Simulation summary

CsTlF3 (space group Pm-3m)
functional: SevenNet-0 (machine-learned potential)
remark: without LO-TO splitting
highest phonon wavenumber at q = 0 (without LO–TO splitting): 230 cm-1

V2Mo2O11 (space group R-3m)
functional: r2SCAN+D3(BJ)-ATM
remark: doubtful: it includes the strain energy of another functional's geometry
E_form: -2.2 eV per atom

fluorite CdF2 (space group Fm-3m), (001) biaxial strain, ε = -1.2%
functional: WC
remark: doubtful: it includes the strain energy of another functional's geometry
energy relative to the unstrained structure: 2.251 meV per atom

Pb3Ge5S3Se5, 2D slab
functional: PBE
directionally averaged hole effective mass (harmonic mean): 0.321 m₀